Simulation summary

formula & symmetry & system & functional & remark & result \\
\hline
GaB₅As₆ & Pmm2 & - & DFT (PBEsol) & - & computed minimum direct energy gap 0.294 eV \\
Hg4S3Se & P3m1 & - & PET-MAD-S 1.6 (machine-learned potential) & - & Hill shear modulus 12.93 GPa; Hill-averaged Young's modulus 35.80 GPa; elastic stiffness c11 69.68 GPa; elastic stiffness c12 45.91 GPa; elastic stiffness c13 37.76 GPa; elastic stiffness c33 82.12 GPa \\
MgFeClBr₃ & - & atomically thin sheet & SevenNet-0 (machine-learned potential) & - & ΔEf -1.15 eV/atom \\
GaAlN₂ & P4/mmm & -1% uniaxial strain along [001] & DFT (PBE) & - & ε(0) 35.1 \\
Mg₂Zn₂Se₃Te & P3m1 & on the lattice of Mg2Cd2Se3Te & PBE0 & - & computed band gap 2.14 eV \\
BaNiS₂ & P4/nmm & +2% uniaxial strain along [001] & WC & - & near-Fermi-level density of states (DOS, window half-width ≈ 0.2 eV) 0.488 states/eV per atom; total energy per atom referenced to zero strain 3.065 meV/atom; uniaxial tensile stress (negative in compression) 2.204 GPa \\
HfZr₃O₈ & P-4m2 & +3.6% shear strain between [110] and [001] & PET-OMat-S (machine-learned potential) & - & total energy per atom referenced to zero strain 0.689 meV/atom; shear stress component 0.557 GPa \\
TiMoN₂ & P6₃/mmc & -2% biaxial strain in the (0001) plane & PET-OMat-S (machine-learned potential) & - & frequency of the lowest Γ-point optical mode (negative values denote imaginary frequencies) 127.0 1/cm \\
PbSi₃C₂Ge₂ & P3m1 & - & TPSS & - & near-Fermi-level density of states (DOS, window half-width ≈ 0.2 eV) 0.160 states/eV per atom \\
Sr₃CoMnO₆ & R-3c & - & r2SCAN meta-GGA & - & net magnetic moment μ 0.36 Bohr magnetons per atom \\
AuCu3Sn4 & C2/m & - & DFT (PBEsol) & - & ΔEf -0.11 eV/atom \\
InSn & Pm-3m & - & DFT (PBE) & - & volume 28.4 Å³/atom \\
Zn₅Se₃Te₂ & Imm2 & - & r2SCAN+D4 & - & computed minimum direct energy gap 1.342 eV \\
W₂TiSi₃ & Cm & - & WC & doubtful: it includes the strain energy of another functional's geometry & ΔEf -0.36 eV/atom \\
Mo₃ReS₈ & Imm2 & - & GFN1-xTB (tight binding) & doubtful: it relaxed to a cell whose proportions differ from the given one's by over 8%; without LO-TO splitting & maximum zone-center phonon frequency (no LO-TO splitting) 402 1/cm \\
Dy₃Cr₂Si₂As & Cmcm & - & DFT (PBE) & - & unit cell dimension a 4.142 Å; b-axis length 10.89 Å; c-axis lattice parameter 13.79 Å \\